DFT results

Calculations on a two-dimensional crystal of Cr3CoS4Br4 with GGA-PBEsol (remark: doubtful: it includes the strain energy of another functional's geometry) yield a mixing enthalpy ΔH_mix with respect to CrSBr and CoSBr in the same 2D structure of 28.55 meV per atom.
With LDA, we obtain for a Pb-on-In substitution (site 1 of 2) in In2Al2AsSb3 (space group R3m, rhombohedral) (1 in 8) a mean density of states in a window of roughly ±0.4 eV centred on E_F of 0.120 states/eV per atom.
Calculations on a neutral Zr antisite on the Ti site in zirconium titanium nitride (ZrTiN2) (space group P4/mmm, tetragonal) (32-atom cell) with LDA yield a mean density of states in a window of roughly ±0.4 eV centred on E_F of 0.367 states/eV per atom.
Calculations on the (100) surface of TaMo (space group Cmmm) (8.0 Å film) with EAM (force field) yield a surface formation energy of 2.49 J m-2.
Calculations on rammelsbergite (NiAs2) (space group Pnnm, orthorhombic) with GGA-PBE yield a formation enthalpy of -0.23 eV/atom.
With SevenNet-l3i5 (machine-learned potential), we obtain for sodium lithium sulfide (Na3LiS4) (space group P-6m2, hexagonal) a wavenumber of the lowest-lying optical phonon at the Brillouin zone centre (negative if imaginary) of -43.80 1/cm.
With GGA-PBE, we obtain for a two-dimensional crystal of SiP a VBM depth below vacuum of 5.83 eV.
Calculations on intermetallic Be3Cu (space group C2/m, monoclinic) with PET-OMAD-S (machine-learned potential) (remark: without LO-TO splitting) yield a highest phonon wavenumber at q = 0 (without LO–TO splitting) of 603 1/cm.
Calculations on barium platinum hydride (Ba2PtH6) (space group Cmce, orthorhombic) with GGA-PBEsol yield a formation enthalpy of -0.60 eV/atom.
Calculations on the (11-20) surface of LaYO3 (space group P3m1) (5.7 Å film) with HSE06@PBE yield a calculated band-gap energy of 3.83 eV.
With PET-OMat-S (machine-learned potential), we obtain for HfMn3Fe3Si5Ge (space group P1, triclinic) (remark: not the ground state) a shear sound speed (polycrystalline) of 3.785 km s⁻¹ and an elastic Debye temperature θ_D of 534.6 K.
Calculations on GaAl3PSb3 (space group Pm, monoclinic) with GGA-PBEsol yield a hole effective mass (harmonic mean over directions) of 0.198 mₑ, a G_H of 31.49 GPa, a Hill Young's modulus E_H of 80.26 GPa, a frequency of the highest optical mode at Γ in the computed cell of 384.7 1/cm, an isotropic Poisson ratio (VRH) of 0.274 and a Vickers hardness H_V from an empirical formula of 4.756 GPa.
Calculations on In3GaP2As2 (space group R3m, rhombohedral) with LDA yield a calculated E_gap (HOMO-LUMO) of 0.000 eV.
With SCAN, we obtain for a (1 1 0) slab of magnesium silicide (Mg2Si) (space group Fm-3m, cubic) (11.2 Å film) a VBM depth below vacuum of 4.09 eV.
With PET-OMat-S (machine-learned potential), we obtain for a Co-on-vanadium substitution in titanium vanadium nitride (Ti2VN3) (space group I4/mmm, tetragonal) (1 in 5) a ΔE_sub of 2.33 eV.
With PET-OMat-S+D3(BJ) (machine-learned potential), we obtain for ε-InSe (space group P-6m2) a cell volume per atom of 29.3 A^3/atom.